| Compound | Space group | System | Theory | Remark | E$_{vac}$ − E$_F$ [eV] |
|---|---|---|---|---|---|
| FeIr$_2$Rh | Pmm2 | (1 1 0) surface plane, 8.7 Å thin film | rev-vdW-DF2 | not the ground state | 5.5 |
| CaAu$_2$AgZn$_2$ | P$\bar{3}$m1 | (11$\bar{2}$0) surface plane, 8.9 Å thin film | GGA-PBEsol | - | 4.0 |
| orthorhombic gersdorffite (nickel arsenide sulfide) | - | (0 1 0) surface plane, 11.2 Å thin film | BEEF-vdW | - | 5.1 |
| Ce$_2$Pd$_2$Pb | P4/mbm | (1 0 0) surface plane, 7.8 Å thin film | HSE06 | - | 2.8 |
| LaPtRhGe$_2$ | - | film with its surfaces parallel to the (100) planes, roughly 8 angstroms thick, using the ordered phase's crystallographic axes, outermost platinum atoms replaced by nickel | r²SCAN | - | 3.9 |
| ScInAl | - | film with its surfaces parallel to the (11$\bar{2}$0) planes, thickness of about 14 Å, with substitution of the outermost Al by Mg | optB88-vdW | - | 4.3 |
| HfZrMo | I4mm | (1 0 0) surface plane, 5.0 Å thin film | SG4 | - | 3.4 |
| Ni4Au2Si7 | C2/m | (001) surface, 7.5 Å film | r²SCAN | - | 5.1 |